First-principles data

formula; space group; experiment; method; calculated minimum vertical gap between the valence and conduction bands [eV]
alpha-alumina; -; band gap 9.0 eV (sapphire); HSE06 hybrid DFT; 8.14
LuCuS2; R-3m, #166; -; HSE06 hybrid DFT; 2.91